1. ordered Mo0.5W0.5Te2 [#12], two-dimensional (2D) nanosheet, thickness of 2 layers: PBE0@PBE ionization potential (IP) 5.22 eV
2. tetragonal scheelite BiVO4 [I41/a], (001) surface, 8.7 Å film: optB86b-vdW ionization potential (IP) 7.34 eV
3. In2AlP2Sb [Imm2], (010) surface, 4.3 Å film: HSE06 ionization potential (IP) 4.89 eV
4. aluminum arsenide(110), film 10.1 angstroms in thickness: PW91 ionization potential (IP) 5.37 eV; vs experimental value: AlAs (F-43m): ionisation energy 6 eV